Calculated properties

rev-vdW-DF2 gives the band of the Si-O stretch of O bonded to Hf and Si (the lower in wavenumber of 2 such; one mode per cell) at the reacting site after the step O-H* + O-Hf(OH)3* → (O)2Hf(OH)2* + H2O (earlier: HfCl4 binds at O-H and loses Cl as HCl, then H2O replaces the grafted group's Cl with OH, releasing HCl (three times)) on amorphous SiO2 with 4.1 OH per nm² (1.5 nm² cell) (remark: not checked against measurements; one small patch, and a learned potential made the glass; the product may have lower forms) an IR intensity per cell with the field normal to the surface of 20 km/mol.
PBEsol predicts that the band of the symmetric B-Cl stretch of Cl bonded to B (mixed with the Si-B stretch of B bonded to two Cl and Si; motion of the slab's own bonds; the lower in wavenumber of 2 such; one mode per cell) at the reacting site after the step Si-H* + BCl3 → Si-BCl2* + HCl on Si(100)-(2×1) with the dangling bond of each dimer atom saturated by H (1.2 nm² cell) (remark: not checked against measurements; the product may have lower forms; less sure, as it couples to atoms that were held) has an IR intensity per cell with the field normal to the surface of 2.5 km/mol.
PBEsol predicts that the band of the antisymmetric N-H stretch of weakly hydrogen-bonded NH2 bonded to Hf and Si (the lower in wavenumber of 2 such; one mode per cell) at the reacting site after the step N-HfCl2(NH2)* + NH3 → N-HfCl(NH2)2* + HCl (earlier: HfCl4 binds at N-H and loses Cl as HCl, then NH3 replaces the grafted group's Cl with NH2, releasing HCl) on β-Si3N4(0001) with 6.0 NH2 and 6.0 NH per nm² (1.5 nm² cell) (remark: not checked against measurements; the product may have lower forms; rough, from few k-points) has an IR band intensity per simulation cell (sum over both field directions parallel to the surface) of 110 km/mol.
PBEsol predicts that the band of the Ga-O stretch of OH bonded to Ga (one mode per cell) at the reacting site before the step O-H* + O-Si(SiCl3)Cl2* → (O)2Si(SiCl3)Cl* + HCl (earlier: Si2Cl6 binds at O-H and loses Cl as HCl; SiCl3 = trichlorosilyl) on amorphous InGaZnO₄ with 6.9 OH/nm² (1.2 nm² cell) (remark: not checked against measurements; one small patch, and a learned potential made the glass; rough, from few k-points) has an IR band intensity per simulation cell (sum over both field directions parallel to the surface) of 92 km/mol.